According to MACE-MPA-0 (machine-learned potential), Pb$_{5}$Mg$_{2}$Se$_{2}$Te$_{5}$ (R3m) has a wavenumber of the lowest-lying optical phonon at the Brillouin zone centre (negative if imaginary) of 23.12 cm⁻¹. According to PET-MAD-S 1.6+D3(BJ) (machine-learned potential), CO$_{2}$ (P4$_{2}$/mnm) has a wavenumber of the lowest-lying optical phonon at the Brillouin zone centre (negative if imaginary) of 100.0 cm⁻¹. According to PBEsol, Sr$_{2}$In$_{2}$Bi (Cmmm) has a wavenumber of the lowest-lying optical phonon at the Brillouin zone centre (negative if imaginary) of 39.10 cm⁻¹. At the SevenNet-0+D3(BJ) (machine-learned potential) level, LaLu2TaO7 (Cmcm) shows a wavenumber of the lowest-lying optical phonon at the Brillouin zone centre (negative if imaginary) of 70.14 cm⁻¹. According to SevenNet-l3i5 (machine-learned potential), CoAg$_{2}$CuSn$_{2}$ (Immm) (remark: not the ground state) has a wavenumber of the lowest-lying optical phonon at the Brillouin zone centre (negative if imaginary) of 53.08 cm⁻¹. At the PBEsol level, Sc$_{2}$SbPO$_{6}$ (R3m) shows a wavenumber of the lowest-lying optical phonon at the Brillouin zone centre (negative if imaginary) of 78.75 cm⁻¹, an average ε$_{∞}$ of 4.289, a directionally averaged long-wavelength refractive index of 2.071 and an optical birefringence (extraordinary minus ordinary) of -0.119. According to PBEsol, TaPt$_{6}$Ga (P4/mmm) has a wavenumber of the lowest-lying optical phonon at the Brillouin zone centre (negative if imaginary) of 79.14 cm⁻¹. According to PBEsol, CaAuBi (P4/nmm) has a wavenumber of the lowest-lying optical phonon at the Brillouin zone centre (negative if imaginary) of 27.55 cm⁻¹. At the PET-OMat-S (machine-learned potential) level, PbSn$_{4}$S$_{5}$ (C2/m) shows a wavenumber of the lowest-lying optical phonon at the Brillouin zone centre (negative if imaginary) of -40.70 cm⁻¹. According to PET-OMat-S (machine-learned potential), SrZn$_{2}$Te$_{3}$ (P$\bar{3}$m1) has a wavenumber of the lowest-lying optical phonon at the Brillouin zone centre (negative if imaginary) of -80.99 cm⁻¹. At the MACE-MPA-0 (machine-learned potential) level, KLaHf$_{2}$O$_{6}$ (P4/mmm) shows a wavenumber of the lowest-lying optical phonon at the Brillouin zone centre (negative if imaginary) of -68.72 cm⁻¹. According to MACE-MPA-0 (machine-learned potential), TaRu$_{4}$Au (F$\bar{4}$3m) has a wavenumber of the lowest-lying optical phonon at the Brillouin zone centre (negative if imaginary) of -70.32 cm⁻¹. At the PET-OMat-S (machine-learned potential) level, NbMo$_{3}$C$_{4}$ (Fmm2) shows a wavenumber of the lowest-lying optical phonon at the Brillouin zone centre (negative if imaginary) of 217.4 cm⁻¹. According to Stillinger-Weber (force field), ordered Cd$_{0.375}$Hg$_{0.625}$S$_{0.5}$Se$_{0.5}$ (P3m1) has a wavenumber of the lowest-lying optical phonon at the Brillouin zone centre (negative if imaginary) of 21.39 cm⁻¹. According to PET-MAD-S 1.6 (machine-learned potential), Nb$_{3}$Pt$_{2}$ (I4/mmm) has a wavenumber of the lowest-lying optical phonon at the Brillouin zone centre (negative if imaginary) of 90.29 cm⁻¹. According to PET-MAD-S 1.6 (machine-learned potential), AgBi$_{2}$S$_{3}$F (P2$_{1}$/m) has a wavenumber of the lowest-lying optical phonon at the Brillouin zone centre (negative if imaginary) of 15.13 cm⁻¹. At the MACE-MPA-0 (machine-learned potential) level, Cs3Na3As2 (P3m1) shows a wavenumber of the lowest-lying optical phonon at the Brillouin zone centre (negative if imaginary) of 20.11 cm⁻¹. According to PBEsol, Li$_{5}$MnPt$_{6}$ (Immm) (remark: not the ground state) has a wavenumber of the lowest-lying optical phonon at the Brillouin zone centre (negative if imaginary) of 61.72 cm⁻¹. At the SevenNet-l3i5 (machine-learned potential) level, NaAlCr2O8 (C2/m) shows a wavenumber of the lowest-lying optical phonon at the Brillouin zone centre (negative if imaginary) of 94.06 cm⁻¹. According to PBEsol, Ca$_{2}$Ir$_{4}$ZnSi$_{3}$ (P$\bar{4}$m2) has a wavenumber of the lowest-lying optical phonon at the Brillouin zone centre (negative if imaginary) of 60.24 cm⁻¹. At the PET-OMat-S (machine-learned potential) level, ordered In$_{0.875}$Ga$_{0.125}$As$_{0.5}$Sb$_{0.5}$ (Pm) shows a wavenumber of the lowest-lying optical phonon at the Brillouin zone centre (negative if imaginary) of 19.80 cm⁻¹. According to PET-OMat-S (machine-learned potential), MnAl$_{2}$Ge (Cmcm) has a wavenumber of the lowest-lying optical phonon at the Brillouin zone centre (negative if imaginary) of 77.67 cm⁻¹. According to PBEsol, Ni$_{8}$Sn$_{3}$ (C2/m) has a wavenumber of the lowest-lying optical phonon at the Brillouin zone centre (negative if imaginary) of 73.01 cm⁻¹. At the PET-OMat-S (machine-learned potential) level, HfAl$_{2}$C$_{2}$ (P3m1) shows a wavenumber of the lowest-lying optical phonon at the Brillouin zone centre (negative if imaginary) of -42.57 cm⁻¹. At the MACE-MPA-0 (machine-learned potential) level, SrVB4 (P6/mmm) shows a wavenumber of the lowest-lying optical phonon at the Brillouin zone centre (negative if imaginary) of 140.4 cm⁻¹. According to PET-OMAD-S (machine-learned potential), ordered Cd$_{0.125}$Hg$_{0.125}$Zn$_{0.75}$Te (Cm) has a wavenumber of the lowest-lying optical phonon at the Brillouin zone centre (negative if imaginary) of 16.36 cm⁻¹. At the PBEsol level, Pt$_{3}$Tl$_{2}$SeS (R3m) shows a wavenumber of the lowest-lying optical phonon at the Brillouin zone centre (negative if imaginary) of 42.43 cm⁻¹. At the EAM (force field) level, Mo2CoAg (Pmm2) shows a wavenumber of the lowest-lying optical phonon at the Brillouin zone centre (negative if imaginary) of 40.80 cm⁻¹. At the MACE-MPA-0 (machine-learned potential) level, CuAgAs2N4 (I-4, no. 82) shows a wavenumber of the lowest-lying optical phonon at the Brillouin zone centre (negative if imaginary) of 56.23 cm⁻¹. At the PET-OMat-S (machine-learned potential) level, Cs$_{2}$LiNF$_{6}$ (Fm$\bar{3}$m) shows a wavenumber of the lowest-lying optical phonon at the Brillouin zone centre (negative if imaginary) of -336.4 cm⁻¹. At the MACE-MPA-0 (machine-learned potential) level, BaPdO3 (P63/mmc) shows a wavenumber of the lowest-lying optical phonon at the Brillouin zone centre (negative if imaginary) of -76.29 cm⁻¹. According to optPBE-vdW, ordered InP$_{0.5}$As$_{0.25}$Sb$_{0.25}$ (P3m1) has a wavenumber of the lowest-lying optical phonon at the Brillouin zone centre (negative if imaginary) of 26.93 cm⁻¹.